DFT results

formula; symmetry; theory; result
Ca2LaO6Ta; #7; DFT (r2SCAN); "magnitude of C_Q(Ta) 553 MHz; highest nuclear quadrupole resonance frequency of tantalum 110 MHz"
Pd12ScSn3; #123; DFT (r2SCAN); total DOS at the Fermi energy calculated with SOC 0.18 per eV per atom